Crystal; Space group; Case; Theory; Remark; Result
Mg2In12Sn10PTe23; Imm2; (101) surface; r²SCAN; -; surface energy per unit area 0.26 J m⁻²
Al3Ir8Li3Sn5Ta8; R3m, #160; (10-11)-oriented surface; r²SCAN; may be polar; surface energy per unit area 1.98 J m⁻²
Cs2In5Pd3Rb; P-3m1, #164; -; r2SCAN+rVV10; -; formation energy from the elements -0.36 eV/atom
AlLiMg4O10V4; P21/m, #11; -; r2SCAN+U; -; net magnetization 0.00 μ_B/atom
Cs20Ag8BiAu2Ta9Te40; F222; -; HSE; -; calculated band gap E_g 0.87 eV
Mo2O8RhSc; Immm, #71; -; r2SCAN+U; -; calculated smallest valence-to-conduction band separation at the same k-point 0.74 eV
RhCuAl2; Cmme; (221) surface; r²SCAN; -; surface energy per unit area 1.91 J m⁻²
Cs3MgCl5; I4/mcm; (310) surface; r2SCAN+rVV10; -; surface energy per unit area 0.27 J m⁻²
CoO2 (cobalt dioxide); P-3c1, #165; -; r2SCAN+U+rVV10; -; "mass per unit volume 4.89 g/cc; energy above the lowest-energy combination of other phases 210 meV/atom"
C13Ti3W10; P-6, #174; (21-30)-oriented surface; r²SCAN; -; surface energy per unit area 3.02 J m⁻²
ordered LiMg0.5Cd0.5AlP2; I-4, #82; -; r²SCAN; -; net magnetization 0.00 μ_B/atom
Ni2SiZn; Fm-3m, #225; hydrogen in an interstitial position; r²SCAN; -; ΔM_tot of the cell on adding one H atom 0.00 Bohr magnetons
PdSSi; Pca21, #29; hydrogen in an interstitial position; a hydrogen-like model (on r2SCAN+rVV10's band mass); a hydrogen-like estimate; "donor ionization energy ΔE_D from the conduction band edge 0.01 eV; min(E_T − E_V, E_C − E_T) for the deepest defect level 0.01 eV"
Al3Hf2Mn; R-3m, #166; -; r²SCAN; -; net magnetization 0.00 μ_B/atom
Mg2CdO3; P-3m1; -; r2SCAN+rVV10; -; formation energy from the elements -2.42 eV/atom
LiN4TaTi2; Pmma, #51; -; r²SCAN; -; net magnetization 0.00 μ_B/atom
MgMn4N5; R-3m, #166; -; r²SCAN; -; "mass per unit volume 5.70 g/cc; energy above the lowest-energy combination of other phases 17 meV/atom; cohesive energy E_c 4.53 eV/atom; density of states at the Fermi level 0.23 per eV per atom"
BiKMg; P4/nmm, #129; -; r2SCAN+rVV10; -; net magnetization 0.00 μ_B/atom
B2Co2Dy; I4/mmm, #139; (001)-oriented surface; RPBE; -; RPBE ΔE_ads(*C) 2.58 eV
O4TiV; Pma2, #28; -; HSE; -; "calculated smallest valence-to-conduction band separation at the same k-point 2.65 eV; mass per unit volume 4.05 g/cc; energy above the lowest-energy combination of other phases 27 meV/atom"
TaVAuC; P-3m1; (0001) surface; r²SCAN; on (0001), next to Au; "ΔE‡_diss from H2O(g) (r²SCAN) 1.18 eV; r2SCAN E_act for H2O_ads dissociation 1.45 eV; DFT-r2SCAN transition-state energy for bond cleavage in H2O 1.18 eV; DFT-r2SCAN energy of side-by-side H2O dissociation products 0.67 eV"
Hg2Pd9Sr; I4/mmm, #139; hydrogen in an interstitial position; r²SCAN; -; "binding energy of a single interstitial H atom 0.65 eV; volume change on inserting one H atom 3.3 Å^3; ΔM_tot of the cell on adding one H atom 0.00 Bohr magnetons"
GeOSi3; P3, #143; (10-10)-oriented surface; r²SCAN; may be polar; surface energy per unit area 1.40 J m⁻²
CuLa2O12Se4; P21/c, #14; (110)-oriented surface; r2SCAN+U+rVV10; perhaps lowered by a distortion; surface energy per unit area 0.62 J m⁻²
Ag5O6Tl2; P-31m, #162; -; r²SCAN; -; net magnetization 0.00 μ_B/atom
UO3; Pm-3m; (100) surface, on: anion; r²SCAN; -; anion-site hydrogen adsorption energy ΔE_ads -0.38 eV
NiPr2Sb2; I-42d, #122; (001)-oriented surface, no spin; r2SCAN+rVV10; -; surface energy per unit area 1.02 J m⁻²
OTi3; P6222, #180; -; r²SCAN; -; bulk modulus B 164 GPa
NPt2Y4; Fd-3m, #227; -; r²SCAN; -; "mass per unit volume 8.76 g/cc; energy above the lowest-energy combination of other phases 70 meV/atom; cohesive energy E_c 5.97 eV/atom; density of states at the Fermi level 0.20 per eV per atom"
YAs; P63/mmc; -; r2SCAN+rVV10; -; net magnetization 0.00 μ_B/atom
RuB; P-6m2; (11-21) surface; r²SCAN; -; non-dissociative H2O adsorption energy with the r2SCAN functional -0.88 eV
Ba3WO6 (tribarium tungstate); Cc, #9; -; r²SCAN; -; volume per atom 16.4 A^3/atom